DFT results

ωB97X-D3(BJ) predicts that gaseous Co(tBu-dad)⁻ (quintet, anion of: (1,4-di-tert-butyl-1,4-diazabutadiene)cobalt) (remark: a ground state's spin is unsure) has a centre-to-ligand Co–N distance of 1.940 Å and a ∠N–Co–N of 86 degrees.